First-principles data

With PET-OMat-S+D3(BJ) (machine-learned potential), we obtain for beta-gallium(II) selenide ((0001) in-plane biaxial strain of -0.8%) a strain energy per atom of 1.126 meV atom⁻¹ and a mean in-plane stress σ_∥ (positive = tensile) of -0.934 GPa.

With PET-OMat-S (machine-learned potential), we obtain for In2PSb (R3m) a volume per atom of 31.4 Å3/atom.

With rVV10, we obtain for ZrSnTe4 (P-3m1) (+0.5% biaxial strain in the (0001) plane) a density of electronic states g(E) within roughly 0.2 eV on either side of the Fermi level of 0.396 states/eV per atom.

Calculations on Sr2Pb2ZrSnTi2O12 (I4mm) (-2% biaxial strain in the (110) plane) with PBEsol (remark: doubtful) yield a hole effective mass (harmonic mean over directions) of 1.551 m₀.

With r2SCAN, we obtain for Ta₂SiGe (#71) a crystallographic density D_x of 11.89 g/cm3, an average nearest-neighbor distance ⟨d_NN⟩ of 2.586 Å, a cell length a of 3.591 Å, a length of lattice vector b of 4.755 Å, a lattice parameter c of 7.570 Å and an average nearest-neighbor distance at the 12-coordinate Ta site of 2.877 Å.

Calculations on BaSc4Si3 (P4/mmm) with PBE yield a density of electronic states g(E) within roughly 0.2 eV on either side of the Fermi level of 0.746 states/eV per atom, a G_VRH of 37.32 GPa, an aggregate Young's modulus Y (VRH) of 92.58 GPa, a c11 of 114.7 GPa, a c12 of 45.67 GPa and a c13 of 38.31 GPa.

With PBE, we obtain for the indium gallium aluminum oxide InGaAl₂O₆ (#146) ((0001) in-plane biaxial strain of +1.6%) (remark: doubtful) a hole effective mass (harmonic mean over directions) of 3.040 m₀.

With PBE, we obtain for Heusler LiAg₂In (#225) a computed band gap of 0.00 eV.

Calculations on MoZn3 (Pm-3m) (on the lattice of TiZn3) with r2SCAN yield a Poisson's ratio ν_H in the Hill approximation of 0.244, a longitudinal sound speed in the polycrystalline material of 5.255 km/s, an isotropic aggregate V_S of 3.056 km/s and a Debye temperature derived from elastic moduli of 413.1 K.

Calculations on the rubidium platinum vanadium oxide Rb₃PtVO₄ (#63) with PBE+U yield a cell length a of 6.483 Å, a length of lattice vector b of 10.22 Å and a lattice parameter c of 11.03 Å.

Calculations on strontium hexaboride (#221) with PBE yield a lowest optical phonon frequency at Γ (imaginary shown as negative) of 157.6 1/cm.

Measurements on unstrained Ta2O5 (α, tetragonal) find a density of 8.37 g/cm³. With PBE, we obtain for tantala (#59) ((100) in-plane biaxial strain of -1%) (remark: doubtful: the cell's symmetry or starting geometry may have kept it from a lower structure) a cell length a of 3.896 Å, a crystallographic density D_x of 7.503 g/cm3, an average nearest-neighbor distance ⟨d_NN⟩ of 1.942 Å, a min. Ta–1NN distance of 1.903 Å, a maximum first-shell Ta–neighbour separation r_max of 2.200 Å and a strain component in the direction normal to (100) of 0.821 %.